compound  symmetry  system  functional  remark  spin density integrated over the atom's Voronoi cell [electrons]
HfZrO4  Pc  Co on Hf's site, polar orthorhombic phase, Hf and Zr in alternate (001) planes, charge +1, spin 1, about C1 symmetry, nucleus: Zr with 7 O at 2.08 to 2.29 Å, 3.63 Å from the atom with the most spin  PBEsol on HSE06 geometries  a lower, rearranged state exists; the ground state is unsure; another electronic state than HSE06's  0.003
orthorhombic HfO2  Pca2_1  hafnium-site yttrium paired with hafnium-site zirconium, charge +1, spin 1, about C1 symmetry, nucleus: Hf with 7 O at 2.05 to 2.21 Å, 4.2 Å from the atom with the most spin  PBEsol on HSE06 geometries  the electron may be partly the host's own  -0.012
alpha-Al2O3  R-3c  rhodium interstitial, charge 0, spin 1/2, about C1 symmetry, nucleus: O with 4 Al at 1.89 to 2.01 Å and 1 Rh at 2.41 Å, 2.41 Å from the atom with the most spin  r2SCAN on HSE06 geometries  -  0.050
rutile SnO2  P42/mnm  Cr on Sn's site, charge +2, spin 1, about C2v symmetry, nucleus: Sn with 6 O at 2.05 to 2.13 Å, 3.16 Å from the atom with the most spin, mean of 2 alike  r2SCAN on HSE06 geometries  -  0.012
zinc-blende GaP  F-43m  Cu on Ga's site, charge -1, spin 1/2, about C1 symmetry, nucleus: Cu with 4 P at 2.29 to 2.30 Å, part of the defect and with the most spin  r2SCAN on HSE06 geometries  -  0.264
4H-SiC  -  carbon-site boron paired with a silicon-on-carbon antisite defect, 4H polytype, charge 0, spin 1/2, on the quasi-cubic site of C and the quasi-cubic site of C, about C1 symmetry, nucleus: Si with 4 C at 1.88 to 1.89 Å, 4.78 Å from the atom with the most spin  r2SCAN on HSE06 geometries  -  0.011
monoclinic ZrO2  -  oxygen-site fluorine paired with oxygen-site nitrogen, charge -1, spin 1/2, on the O site with 4 Zr at a mean 2.21 Å and the O site with 3 Zr at a mean 2.09 Å, about C1 symmetry, nucleus: Zr with 7 O at 2.06 to 2.30 Å, 5.7 Å from the atom with the most spin  PBEsol on HSE06 geometries  -  0.015
wurtzite AlN  P63mc  Zr on Al's site next to a vacancy of Al, charge -1, spin 1/2, about C1 symmetry, nucleus: Zr with 5 N at 1.93 to 2.52 Å, part of the defect, 4.27 Å from the atom with the most spin  PBEsol on HSE06 geometries  -  0.000
ZB GaAs  -  gallium-site platinum, charge -2, spin 1/2, about Cs symmetry, nucleus: Ga with 4 As at 2.42 to 2.47 Å, 3.89 Å from the atom with the most spin  PBEsol on HSE06 geometries  -  0.019
c-Si  -  substitutional gold atom paired with a substitutional tin atom, charge 0, spin 1/2, about Cs symmetry, nucleus: Si with 3 Si at 2.32 to 2.37 Å and 1 Au at 2.40 Å, with the most spin, mean of 2 alike  DD-PBE0 on HSE06 geometries  -  0.173
β-Si3N4  -  silicon-site hafnium paired with silicon-site hafnium, charge -1, spin 1/2, about C1 symmetry, nucleus: Si with 4 N at 1.66 to 1.74 Å, 3.06 Å from the atom with the most spin  DD-PBE0 on HSE06 geometries  -  0.010
anatase TiO2  I4_1/amd  titanium-site vanadium, charge +2, spin 1/2, about C1 symmetry, nucleus: V with 6 O at 1.69 to 2.09 Å, part of the defect, 2.09 Å from the atom with the most spin  DD-PBE0 on HSE06 geometries  a lower, rearranged state exists  -0.029